Calculated properties

- freestanding HfO₂ membrane with (101) faces and 8 cation layers, derived from the polar oIII polymorph (Pca2_1), polar axis [001], (1×2) surface cell of 73 Å² with 1 × (OH⁻ adsorbed on the P+ surface, H⁺ on the P− surface): LDA on r²SCAN+rVV10 geometries (remark: not checked against measurements; sensitive to the arrangement of H) vacuum level difference between the polar faces (positive minus negative) -0.87 eV
- a free-standing (011) film of 10 cation layers cut from polar orthorhombic (Pca21) Hf0.5Zr0.5O2, polar axis c, Hf and Zr in alternate planes, bare: LDA on r²SCAN+rVV10 geometries (remark: not checked against measurements; it may have no barrier to the lower form; only metastable) vacuum level difference between the polar faces (positive minus negative) -2.22 eV
- a free-standing (101) film of 6 cation layers cut from polar orthorhombic (Pca21) ZrO2, polar axis c, with 1 × (OH⁻ added on the positive face and H⁺ added on the negative face) per 37 Å² cell: LDA on r²SCAN+rVV10 geometries (remark: not checked against measurements; sensitive to the arrangement of H) vacuum level difference between the polar faces (positive minus negative) -0.05 eV
- (0001) slab in vacuum with 4 cation layers cleaved from bulk wurtzite ZnO (space group P6_3mc), 2×2 slab, positive and negative faces covered with OH⁻ and H⁺, respectively, at 2 per 36 Å² each: LDA on r²SCAN+rVV10 geometries (remark: not checked against measurements; sensitive to the arrangement of H) vacuum level difference between the polar faces (positive minus negative) -0.66 eV